First-principles data

Formula  Symmetry  Case  Theory  Result
As<sub>4</sub>Ca<sub>5</sub>Sr<sub>3</sub>  C2  sheared by +3.38% between the [010] and [001] axes  r²SCAN  average nearest-neighbor distance 3.033 angstrom; minimum first-shell distance around As 2.934 angstrom; distance from arsenic to the furthest atom in its first coordination sphere 3.670 angstrom
Al<sub>2</sub>Ga<sub>3</sub>N<sub>6</sub>Y  P-4m2  in the unit cell of ScGa<sub>3</sub>Al<sub>2</sub>N<sub>6</sub>  r²SCAN  average nearest-neighbor distance 1.933 angstrom; mean distance between the yttrium site and the 4 closest atoms 2.174 angstrom
AlEr<sub>2</sub>La  P4/mmm  in the unit cell of LaEr<sub>2</sub>In  PBEsol  average nearest-neighbor distance 3.249 angstrom; mean distance between the aluminum site and the 12 closest atoms 3.286 angstrom
2H-CrS<sub>2</sub>  -  sheared by +3.6% between the [11-20] and [0001] axes  HSE06+D3  average nearest-neighbor distance 2.247 angstrom; minimum first-shell distance around S 2.247 angstrom; distance from sulfur to the furthest atom in its first coordination sphere 2.247 angstrom
GaMnO<sub>3</sub>  P6<sub>3</sub>/mmc  in the unit cell of NiGaO<sub>3</sub>  PBEsol  average nearest-neighbor distance 1.921 angstrom; mean distance between the manganese site and the 6 closest atoms 2.028 angstrom
GeSi  Amm2  sheared by +3% between the [100] and [001] axes  HSE06  average nearest-neighbor distance 2.385 angstrom; minimum first-shell distance around Si 2.369 angstrom; distance from silicon to the furthest atom in its first coordination sphere 2.422 angstrom
HfSi  Pnma  in the unit cell of TiSi  r²SCAN  average nearest-neighbor distance 2.464 angstrom; mean distance between the hafnium site and the 7 closest atoms 2.623 angstrom
LaRu2GeP  I4mm  +2% biaxial strain in the (001) plane, other dimensions held  r²SCAN  average nearest-neighbor distance 2.559 angstrom; minimum first-shell distance around Ge 2.473 angstrom; distance from germanium to the furthest atom in its first coordination sphere 2.880 angstrom
CuPN2  I-42d  -3.6% uniaxial strain along [001], other dimensions held  r²SCAN  average nearest-neighbor distance 1.742 angstrom; minimum first-shell distance around Cu 2.073 angstrom; distance from copper to the furthest atom in its first coordination sphere 2.073 angstrom
Br<sub>2</sub>H<sub>5</sub>N  Imm2  in the unit cell of H<sub>5</sub>NCl<sub>2</sub>  HSE06+D3  average nearest-neighbor distance 1.260 angstrom; mean first-shell distance at the Br site 1.723 angstrom
AuBiOTe  P4/nmm  in the unit cell of AgBiOTe  r²SCAN  average nearest-neighbor distance 2.639 angstrom; mean distance between the gold site and the 8 closest atoms 2.905 angstrom
scheelite O<sub>4</sub>SrW  I4<sub>1</sub>/a  +1.6% axial strain along [110] at fixed cross-section  r²SCAN  average nearest-neighbor distance 1.919 angstrom; minimum first-shell distance around Sr 2.580 angstrom; distance from strontium to the furthest atom in its first coordination sphere 2.668 angstrom